Computed values

Q: What does r2SCAN+rVV10 give for monoclinic IrSb3S6 (P21/m)?
A: The volume is 23 Å³ per atom.

Q: What does DFT (r2SCAN) give for orthorhombic Co6Ni5Pt (Immm)?
A: The ΔEf is 0.0 eV/atom.

Task: estimate the DFT (r2SCAN) result for orthorhombic LiMnS2 (Pnnm).
Answer: average electron effective mass 1.50 m0

Q: What does DFT (r2SCAN) give for tetragonal TlYV2O8 (I-4m2)?
A: The ⟨V_Bader⟩(Tl) is 14.4 Å3, the ⟨V_Bader⟩(Y) is 11.9 Å3, the ⟨V_Bader⟩(V) is 7.4 Å3 and the ⟨V_Bader⟩(O) is 14.7 Å3.

Q: What does r2SCAN+U shifted to the HSE06 gap give for tetragonal K2MgCoF6 (P4/mmm)?
A: The n∞ is 1.46, the high-frequency relative permittivity is 2.12, the refractive index at 589 nm is 1.46, the static electronic birefringence is 0.010, the birefringence at 589 nm is 0.011 and the νd is 94.

Q: What does r2SCAN+rVV10 give for monoclinic La6GeAs3Cl2 (C2/m)?
A: The ⟨V_Bader⟩(La) is 24.1 Å3, the ⟨V_Bader⟩(Ge) is 37.3 Å3, the ⟨V_Bader⟩(As) is 34.6 Å3 and the ⟨V_Bader⟩(Cl) is 28.0 Å3.

Q: What does r2SCAN+U give for monoclinic AgNiF5 (C2/c)?
A: The mean Bader charge on silver atoms is 1.52 e, the mean Bader charge on nickel atoms is 1.59 e and the mean Bader charge on fluorine atoms is -0.62 e.

Task: estimate the DFT (r2SCAN) result for tetragonal Ti2V2Co (I4/mmm).
Answer: magnitude of the V quadrupole coupling constant 4.11 MHz, highest nuclear quadrupole resonance frequency of vanadium 0.881 MHz, main component Vzz of the EFG tensor at Co -3.26 ×10²¹ V/m², asymmetry parameter of the electric field gradient at Co 0.00, magnitude of the Co quadrupole coupling constant 33.1 MHz and highest nuclear quadrupole resonance frequency of cobalt 7.09 MHz

Q: What does r2SCAN+U give for tetragonal CaZn2MnF8 (I-4)?
A: The average spin moment ms per Mn site including the moments it induces is 5 μB.

Task: estimate the DFT (r2SCAN) result for InVO4-III.
Answer: elastic tensor component C44 49.0 GPa, elastic tensor component C55 52.3 GPa and elastic tensor component C66 36.6 GPa

Task: estimate the DFT (r2SCAN) result for BaSr2LaIn4 (R-3m).
Answer: magnitude of the Sr quadrupole coupling constant 9.23 MHz, highest nuclear quadrupole resonance frequency of strontium 1.54 MHz, main component Vzz of the EFG tensor at La -3.70 ×10²¹ V/m², asymmetry parameter of the electric field gradient at La 0.00, magnitude of the La quadrupole coupling constant 18.4 MHz and highest nuclear quadrupole resonance frequency of lanthanum 3.95 MHz

Q: What does r2SCAN+rVV10 give for cubic Na6CdBr6Cl2 (Fm-3m)?
A: The VB1–VB2 splitting is 0.00 eV.

Task: estimate the r2SCAN+U result for thortveitite-type Cr2P2O7.
Answer: VB1–VB2 splitting in the spin channel of the VBM 0.13 eV

Task: estimate the DFT (r2SCAN) result for CuAg4 (P4/nmm).
Answer: absorption cross section per unit volume of a small sphere in water from 400 to 700 nm 45 μm²/μm³ and absorption cross section per unit volume of a small sphere in water from 700 to 1350 nm 0.56 μm²/μm³

Q: What does DFT (r2SCAN) give for monoclinic Y3RhAg (C2/m)?
A: The n(Y 4d) per atom summed over filled states is 2.0, the occupied Y 4d band centre relative to EF is -1.80 eV, the n(Rh 4d) per atom summed over filled states is 8.4, the occupied Rh 4d band centre relative to EF is -2.85 eV, the n(Ag 4d) per atom summed over filled states is 9.7 and the occupied Ag 4d band centre relative to EF is -5.06 eV.

Q: What does DFT (r2SCAN) give for Ba3BiPd2O9 (C2/c)?
A: The Fermi-level DOS including spin-orbit effects is 0.28 per eV per atom.

Q: What does DFT (r2SCAN) give for tetragonal ordered Zr0.5Ti2.5Zn2 (P4/mmm)?
A: The modulus of rigidity is 58.4 GPa, the elastic modulus (E) is 151 GPa, the Poisson's coefficient ν is 0.29, the density is 6.04 g/cm3, the B is 119 GPa and the universal elastic anisotropy (AU) is 2.3.

Task: estimate the r2SCAN+rVV10 shifted to the HSE06 gap result for RbAgAu2S2 (C2/m).
Answer: theoretical absorption onset relative to the band gap 0.41 eV, direct absorption onset at α = 10 μm⁻¹ 3.15 eV, 589 nm absorption coefficient due to k-conserving transitions 0.00 per μm and η_max of an ideal 0.5 μm thick solar cell (direct transitions only) 8.5 %

Task: estimate the DFT (r2SCAN) result for LaScNi2Si4 (Amm2).
Answer: real dielectric function ε1(633 nm) 3.4 and ε″(633 nm) 19

Task: estimate the DFT (r2SCAN) result for tetragonal AcNiSi3 (I4mm).
Answer: density of states at the Fermi level 0.22 per eV per atom

Task: estimate the DFT (r2SCAN) result for LaGa(PO4)2 (P-3).
Answer: P–O nearest-neighbor distance 1.53 Å, Ga–O nearest-neighbor distance 1.94 Å and La–O nearest-neighbor distance 2.67 Å

Task: estimate the r2SCAN+rVV10 result for tetragonal Ag2AuSiTe4 (I-42m).
Answer: mean interband ε″ (800–2500 nm) 7.7

Task: estimate the r2SCAN+rVV10 result for monoclinic Ce3Al2I2 (C2/m).
Answer: density of states at the Fermi level 0.55 per eV per atom

Task: estimate the DFT (r2SCAN) result for hexagonal Hf4SbAsP2 (P-6m2).
Answer: n(As 4s) per atom summed over filled states 1.5, occupied As 4s band centre relative to EF -11.61 eV, n(As 4p) per atom summed over filled states 3.8, occupied As 4p band centre relative to EF -3.59 eV, n(P 3p) per atom summed over filled states 3.7 and occupied P 3p band centre relative to EF -4.60 eV